Within HSE06 ΔSCF on r²SCAN geometries, an In atom (with a share of the trapped electrons; neighbours O at 2.19, 2.20, 2.23, 2.24 and 2.28 Å; nearest metal Ga at 2.95 Å; 1.85 Å from the defect) at an O vacancy (charge 0; the missing O was bonded to 3 In and 1 Ga; nearest metals Ga at 1.4 Å, In at 1.9 Å, In at 2.2 Å, In at 2.6 Å and Ga at 3.4 Å) in glassy InGaZnO<sub>4</sub> (remark: not checked against measurements; a learned potential made the glass) is found to have a core-level In 3d binding-energy shift (relative to its element's mean in the defect-free film) of -0.22 eV. Zr on the In site (Zr<sub>In</sub>) in InP (indium monophosphide) (charge +1, atom: In with 4 P at 2.55 to 2.60 Å, 4.2 Å from the defect) was studied in r²SCAN ΔSCF (remark: such values missed their lab check, which had only other elements; one k-point can split like atoms by about 0.3 eV), where its core-level In 3d binding-energy shift (relative to the perfect crystal) equals 0.28 eV, its initial-state part of the In 3d shift (relative to the perfect crystal) equals 0.29 eV and its final-state (screening) part of the In 3d shift (relative to the perfect crystal) equals -0.01 eV. Within HSE06 ΔSCF on r²SCAN geometries, an In atom (with a share of the trapped electrons; neighbours O at 2.04, 2.17, 2.28 and 2.33 Å; nearest metal In at 2.77 Å; 4.16 Å from the defect) at interstitial H (charge -1; as a hydroxyl; nearest metals Ga at 2.5 Å, Zn at 2.7 Å, In at 2.8 Å, Ga at 3.4 Å and Zn at 3.6 Å) in amorphous In-Ga-Zn oxide (In:Ga:Zn = 1:1:4) (remark: not checked against measurements; a learned potential made the glass; metals trap two of the electrons, and in HSE06 such forms are almost never as stable as charge +1; includes a lasting rearrangement of the glass; without the cell's charged background, about 0.2 eV higher per unit of positive charge) is found to have a core-level In 3d binding-energy shift (relative to its element's mean in the defect-free film) of -0.73 eV. Within HSE06 ΔSCF on r²SCAN geometries, an In atom (with a share of the trapped electrons; neighbours O at 2.20, 2.23 and 2.25 Å; nearest metal Zn at 2.72 Å; 1.54 Å from the defect) at an O vacancy (charge 0; the missing O was bonded to 3 In and 1 Zn; nearest metals In at 1.5 Å, Zn at 1.8 Å, In at 2.3 Å, In at 2.9 Å and Zn at 3.3 Å) in amorphous In-Ga-Zn-O (In:Ga:Zn = 5:1:6) (remark: not checked against measurements; a learned potential made the glass) is found to have a core-level In 3d binding-energy shift (relative to its element's mean in the defect-free film) of -0.06 eV. Within r²SCAN ΔSCF, an In atom (neighbours O at 2.08, 2.19, 2.21, 2.23 and 2.48 Å; H at 1.82 Å; nearest metal In at 3.29 Å; 1.82 Å from the defect) at interstitial H (charge -1; as H on metal; nearest metals In at 1.8 Å, In at 2.0 Å, In at 3.1 Å, In at 3.4 Å and In at 3.4 Å) in glassy In<sub>2</sub>O<sub>3</sub> (remark: not checked against measurements; a learned potential made the glass; usually not the lowest form at this charge; includes a lasting rearrangement of the glass; without the cell's charged background, about 0.2 eV higher per unit of positive charge) is found to have a core-level In 3d binding-energy shift (relative to its element's mean in the defect-free film) of -0.13 eV. Within HSE06 ΔSCF on r²SCAN geometries, a complex of substitutional In and a Li interstitial (In<sub>Si</sub>–Li<sub>i</sub>) in Si (elemental silicon) (charge 0, atom: In with 4 Si at 2.46 to 2.57 Å and 1 Li at 2.50 Å, part of the defect) (remark: such values missed their lab check, which had only other elements; one k-point can split like atoms by about 0.3 eV) is found to have a core-level In 3d binding-energy shift (relative to In on Si's site at charge -1) of 0.59 eV. Within r²SCAN ΔSCF on HSE06 geometries, an In atom (bonded to 4 O at 2.12 to 2.36 Å and 1 Si at 2.65 Å; 1.9 Å from the defect's centre; 1.1 Å into the amorphous InGaZnO4 from the interface) at an O vacancy (charge 0; 0.4 Å into the amorphous SiO2 from the interface) in a stack of a-SiO<sub>2</sub>-coated a-InGaZnO<sub>4</sub> (model structure 2) (remark: atoms' shifts narrowly missed their lab check; one small model of the interface; includes a wider rearrangement of the stack) is found to have a core-level In 3d binding-energy shift (relative to the mean line inside the amorphous InGaZnO4 without the defect) of -0.02 eV. Within r²SCAN ΔSCF, an In atom (with a share of the trapped electrons; neighbours O at 2.11, 2.24, 2.30 and 2.32 Å; nearest metal Zn at 2.89 Å; 1.76 Å from the defect) at an O vacancy (charge 0; the missing O was bonded to 1 In, 1 Ga and 1 Zn; nearest metals Ga at 1.7 Å, In at 1.8 Å, Zn at 2.5 Å, Zn at 3.3 Å and Zn at 3.5 Å) in amorphous In-Ga-Zn-O (In:Ga:Zn = 1:3:6) (remark: not checked against measurements; a learned potential made the glass) is found to have a core-level In 3d binding-energy shift (relative to its element's mean in the defect-free film) of -0.23 eV.